DFT results

Q: What does r2SCAN+rVV10 give for the band of the bend of CH bonded to C and Si (the 3rd highest in wavenumber of 3 such; one mode per cell) at the reacting site after the step C2H2(g) → C2H2* (at the two atoms of one dimer (bare Si and bare Si)) on otherwise H-terminated Si(001)-2×1 (lateral cell size 2.4 nm²) (remark: not checked against measurements; this method's intensities are noisy on Si and Ge, and weak ones by twofold or more; the product may have lower forms)?
A: The I$_{IR}$ per cell (E ⊥ surface) is 0.3 km/mol.

Task: estimate the r2SCAN+rVV10 result for the band of the Hf-Cl stretch of Cl bonded to Hf (2 modes per cell) at the reacting site after the step O-HfCl3* + H2S → O-HfCl2(SH)* + HCl (earlier: HfCl4 binds at O-H and loses Cl as HCl) on α-cristobalite SiO$_2$(101) surface with 4.9 single silanol groups per nm² (lateral cell size 1.6 nm²) (remark: not checked against measurements; the product may have lower forms; less sure, as it couples to atoms that were held).
Answer: I$_{IR}$ per cell (E ⊥ surface) 28 km/mol